Simulation summary

crystal & case & functional & remark & share of the named motion in the band [%] \\
\hline
α-cristobalite SiO$_{2}$(101) surface with 4.9 single silanol groups per nm² & band of the bend of OH bonded to Si (mixed with the Si-O stretch of OH bonded to Si; motion of the slab's own bonds; 3 modes per cell) at the reacting site after the step O-H* + HfI4 → O-HfI3* + HI, 1.6 nm² surface cell & r2SCAN+rVV10 & the product may have lower forms; less sure, as it couples to atoms that were held & 65 \\